[PBEsol on HSE06 geometries] bixbyite In2O3 (Ia-3), interstitial O, charge +1, spin 1/2, about C1 symmetry, nucleus: In with 6 O at 2.12 to 2.24 Å, 4.62 Å from the atom with the most spin (remark: the isotropic part lacks core polarization): isotropic ¹¹⁵In hyperfine coupling a = -9.00 MHz, axial ¹¹⁵In hyperfine coupling b (A∥ = a + 2b) = 0.35 MHz
[PBEsol on HSE06 geometries] InGaZnO4 (P2/m), N on O's site, Ga and Zn ordered in rows, charge +1, spin 1, on the O site with 2 Ga and 2 Zn at a mean 1.99 Å, about Cs symmetry, nucleus: In with 6 O at 2.15 to 2.25 Å, 3.12 Å from the atom with the most spin (remark: this charge is never the stable one; the isotropic part lacks core polarization): isotropic ¹¹⁵In hyperfine coupling a = -23.5 MHz, axial ¹¹⁵In hyperfine coupling b (A∥ = a + 2b) = -0.05 MHz